r2SCAN meta-GGA predicts that tetragonal CaCu2VS4 [No. 121] (under 3 GPa) has a reflectance R at λ = 589 nm of 33.55 %, a RI at 589 nm of 3.474, an optical extinction coefficient at a wavelength of 589 nm of 0.946, a RI at 193 nm of 1.674 and an optical extinction coefficient at a wavelength of 193 nm of 1.196. PET-MAD-S 1.6 (machine-learned potential) gives hexagonal InAlS3 [No. 194] a formation energy of -0.94 eV per atom. GGA-PBEsol predicts that orthorhombic calcium strontium orthosilicate [No. 63] has a ΘD (elastic) of 660.7 K. PET-OMat-S (machine-learned potential) predicts that hexagonal CoPtFe6 [No. 187] (remark: not the ground state) has a compression modulus of 166 GPa. PET-MAD-S 1.6 (machine-learned potential) predicts that BeZnSnGeP4 [Aem2] has a G_Hill of 46.80 GPa, a Hill Young's modulus EH of 115.8 GPa, a largest normal-mode wavenumber at the simulation cell's Brillouin-zone center of 546.6 cm-1, a ΔE vs. I-4 order of 28.89 meV per atom, a Hill-averaged Poisson ratio of 0.237 and a longitudinal sound speed in the polycrystalline material of 5.810 km s⁻¹. r²SCAN50 predicts that orthorhombic K2CdGe [No. 63] (under 1 GPa) has a calculated Eg (direct) of 2.405 eV. MACE-MPA-0 (machine-learned potential) predicts that rhombohedral In5P4As [No. 166] has a formation energy of 0.00 eV per atom. r2SCAN meta-GGA predicts that SnZnSe2 [I-42d] (remark: doubtful: it relaxed to a cell whose proportions differ from the given one's by over 8%) has a CBM effective mass of 0.39 m₀.